Cr3N (#149), Va_Cr⁰, supercell size: 24 atoms, chemical potential limit: N-rich / MS1 (remark: doubtful: it includes the strain energy of another functional's geometry) / energy of formation 1.19 eV
Cr6AlP (#200), Va_Al⁰, relative to the pure elements, supercell of 32 atoms / r²SCAN / energy of formation 2.96 eV
Rh3CuAl4 (#47), Va_Cu⁰, relative to the pure elements, supercell of 32 atoms / r2SCAN+D3(BJ)-ATM / energy of formation 0.46 eV
Y4SnPTe2 (#10), Va_Sn⁰, relative to the pure elements, supercell of 32 atoms / r²SCAN / energy of formation 2.58 eV
SnGe4SiN8 (#216), Sn_Ge⁰, relative to the pure elements, supercell of 28 atoms / vdW-DF-C09 (remark: doubtful: it includes the strain energy of another functional's geometry) / energy of formation 1.46 eV
LaAgAl4Ge2 (#166), Ge_Al⁰ (4-fold site), relative to the pure elements, supercell of 32 atoms / SevenNet-0 (machine-learned potential) / energy of formation 0.34 eV
MnIr3 (#221), Mn_Ir⁰, supercell size: 32 atoms, chemical potential limit: Ir-rich / r²SCAN (remark: doubtful) / energy of formation 0.64 eV
MgCd2S2Se (#8), Va_Cd⁰ (site 4 of 4), relative to the pure elements, supercell of 36 atoms / DFT-LDA (remark: doubtful: it includes the strain energy of another functional's geometry) / energy of formation 3.78 eV
IrCo3Al4 (P4/mmm), neutral Al-on-Co antisite (site 3 of 3), 32-atom cell, from the pure elements / GGA-PBEsol / energy of formation 1.72 eV
Cd4STe3 (#160), Va_Te⁰ (site 1 of 3), relative to the pure elements, supercell of 32 atoms / HSE (remark: doubtful: it includes the strain energy of another functional's geometry) / energy of formation 3.01 eV
NbMn2 (#194), Va_Mn⁰ (site 1 of 2), supercell size: 36 atoms, chemical potential limit: Nb-rich / PET-OMat-S (machine-learned potential) / energy of formation 2.09 eV
Ir2Pt6GeSi7 (#6), Va_Si⁰ (site 2 of 7), relative to the pure elements, supercell of 32 atoms / DFT-LDA (remark: doubtful: it includes the strain energy of another functional's geometry) / energy of formation 2.62 eV
Mo4S4Se3Te (#8), Va_Se⁰ (site 1 of 3), relative to the pure elements, supercell of 24 atoms / rVV10 / energy of formation 2.66 eV
CuIn2AsTe2 (#119), Va_As⁰, relative to the pure elements, supercell of 30 atoms / PBEsol+D3(BJ) (remark: doubtful: it includes the strain energy of another functional's geometry) / energy of formation 2.43 eV
Ca2Ni3P4 (#115), Va_Ca⁰, relative to the pure elements, supercell of 36 atoms / GGA-PBEsol / energy of formation 3.81 eV
Ti3NbRu4 (#123), B_i⁰, relative to the pure elements, supercell of 32 atoms / PET-OMat-S (machine-learned potential) / energy of formation 0.62 eV